Calculated properties

A neutral vacant potassium site (Va_K) in potassium fluorogermanate [#147] (27-site supercell) was studied in r²SCAN, where its average outward breathing displacement of the defect's nearest neighbours equals 0.041 angstrom and its maximum host-atom displacement Δr_max equals 0.143 angstrom.

A neutral mercury antisite on the tellurium site (Hg_Te) in Hg2STe [#115] (biaxial ε∥ = -0.5% on (001), 32 atoms/cell) was studied in GGA-PBE, where its average outward breathing displacement of the defect's nearest neighbours equals -0.071 angstrom and its maximum host-atom displacement Δr_max equals 0.744 angstrom.

A neutral N vacancy (site 3 of 6) in InAl5N6 [Cm] (36-atom cell) was studied in r²SCAN, where its average outward breathing displacement of the defect's nearest neighbours equals 0.024 angstrom and its maximum host-atom displacement Δr_max equals 0.143 angstrom.

Within GGA-PBE, a neutral aluminum antisite on the silver site (Al_Ag) in AgAl3 [#2] (32-site supercell) is found to have an average outward breathing displacement of the defect's nearest neighbours of -0.011 angstrom and a maximum host-atom displacement Δr_max of 0.050 angstrom.

Within GGA-PBE, a neutral silicon antisite on the titanium site (Si_Ti) in Ti2CoNiSi8 [#65] (24-site supercell) is found to have an average outward breathing displacement of the defect's nearest neighbours of 0.009 angstrom and a maximum host-atom displacement Δr_max of 0.026 angstrom.

Within PBE+D3(BJ), a neutral vacant iodine site (Va_I) in LaIBr [#187] (24-site supercell) is found to have an average outward breathing displacement of the defect's nearest neighbours of 0.000 angstrom and a maximum host-atom displacement Δr_max of 0.043 angstrom.

A neutral vacant zinc site (Va_Zn) (site 2 of 2) in Hg2Zn2S3Se [#156] (32-site supercell) was studied in GGA-PBEsol, where its average outward breathing displacement of the defect's nearest neighbours equals -0.061 angstrom and its maximum host-atom displacement Δr_max equals 0.288 angstrom.

A neutral vacant gallium site (Va_Ga) (site 1 of 2) in Ga5AlN6 [#157] (36-site supercell) was studied in GGA-PBEsol, where its average outward breathing displacement of the defect's nearest neighbours equals 0.196 angstrom and its maximum host-atom displacement Δr_max equals 0.197 angstrom.

Within r²SCAN, a neutral vacant nitrogen site (Va_N) (next to 1 Mg and 3 Ru) in MgRuN2 [#160] (28-site supercell) is found to have an average outward breathing displacement of the defect's nearest neighbours of 0.332 angstrom and a maximum host-atom displacement Δr_max of 0.493 angstrom.

Within GGA-PBEsol, a neutral vacant nitrogen site (Va_N) (next to 3 Mo and 1 W) in WMoN2 [#156] (36-site supercell) is found to have an average outward breathing displacement of the defect's nearest neighbours of -0.100 angstrom and a maximum host-atom displacement Δr_max of 0.129 angstrom.

A neutral vacant phosphorus site (Va_P) (3-fold site) in AlB3N2P2 [#8] (32-site supercell) was studied in PBE+D3(BJ), where its average outward breathing displacement of the defect's nearest neighbours equals -0.130 angstrom and its maximum host-atom displacement Δr_max equals 1.188 angstrom.

A neutral aluminum antisite on the arsenic site (Al_As) in InAlPAs [#9] (32-site supercell) was studied in GGA-PBEsol, where its average outward breathing displacement of the defect's nearest neighbours equals 0.064 angstrom and its maximum host-atom displacement Δr_max equals 0.168 angstrom.

Within GGA-PBE, a neutral vacant aluminum site (Va_Al) in AgAl [#59] (biaxial ε∥ = -1.2% on (010), 32 atoms/cell) is found to have an average outward breathing displacement of the defect's nearest neighbours of -0.042 angstrom and a maximum host-atom displacement Δr_max of 0.079 angstrom.

A neutral vacant titanium site (Va_Ti) in ZrTiH4 [#12] (24-site supercell) was studied in r²SCAN, where its average outward breathing displacement of the defect's nearest neighbours equals 0.088 angstrom and its maximum host-atom displacement Δr_max equals 0.116 angstrom.

Within r²SCAN, a neutral Au vacancy in Au2Na [Fd-3m] (24-atom cell) is found to have an average outward breathing displacement of the defect's nearest neighbours of -0.057 angstrom and a maximum host-atom displacement Δr_max of 0.057 angstrom.

Within GGA-PBE, a neutral vacant sulfur site (Va_S) (site 2 of 2) in sodium disulfide [#157] (36-site supercell) is found to have an average outward breathing displacement of the defect's nearest neighbours of -0.168 angstrom and a maximum host-atom displacement Δr_max of 0.355 angstrom.